Simulation summary

Task: estimate the RPBE against the same mixture relaxed again result for monoclinic N<sub>12</sub>Nb<sub>7</sub>Ti [Pm] (compare: mixture).
Answer: RPBE reaction energy for formation from the competing phases 134 meV per atom

Q: What does RPBE give for the tetragonal AuHgMn(110) surface [I4mm] (slab: large)?
A: The E<sub>ad</sub> of O using RPBE is 0.93 eV.

Q: What does r2SCAN+U give for La17Cu6CmO36 [C2/m]?
A: The incompressibility is 128 GPa.

Q: What does r2SCAN give for the monoclinic CuO<sub>8</sub>ScW<sub>2</sub>(22-1) surface [C2/c]?
A: The surface formation energy is 0.80 J/m^2.

Task: estimate the r2SCAN+rVV10 result for CsBa2Ta3O10 [P4/mmm].
Answer: total magnetic moment per atom 0.00 μB per atom

Q: What does r2SCAN give for trigonal N<sub>9</sub>Nb<sub>7</sub> [P3<sub>1</sub>21]?
A: The enthalpy of formation is -1.23 eV atom⁻¹.

Q: What does a learned potential give for rhombohedral LiMgO<sub>6</sub>TaTi [R3] (pair: Li Mg)?
A: The energy cost of the most favorable two-atom site exchange from a machine learning interatomic potential, in cells relaxed by that potential and not by DFT is -0.03 eV and the lowest alternative site-ordering energy with the crystal as zero, by MLIP on cells optimised with the MLIP and not DFT (smallest cells, or any cell when clearly below zero) is -3 meV per atom.

Task: estimate the RPBE result for monoclinic GaS<sub>3</sub>SiY<sub>5</sub> [Cm].
Answer: E<sub>ad</sub> of N using RPBE -0.80 eV

Q: What does r2SCAN give for tetragonal Co<sub>2</sub>F<sub>12</sub>Mg<sub>3</sub> [P-42<sub>1</sub>m]?
A: The site magnetic moment (max.) is 3.04 μB, the magnetization is 0.00 T and the energy gain of the FM state over the most stable alternative spin configuration is -46 meV per magnetic atom.

Task: estimate the r2SCAN result for BiZn6Al6Ir5O24 [P-3m1].
Answer: total magnetic moment per atom 0.00 μB per atom

Task: estimate the r2SCAN result for triclinic Ge<sub>3</sub>Lu<sub>8</sub>O<sub>20</sub>Ru [P1].
Answer: shear modulus μ 55 GPa and Young's modulus E 143 GPa

Q: What does HSE06 give for pyrochlore Ca<sub>2</sub>O<sub>7</sub>Sb<sub>2</sub>?
A: The calculated E<sub>g</sub> is 1.44 eV.
When Ca2O7Sb2 (Imma) is measured, the band gap is 3.6 eV (powder).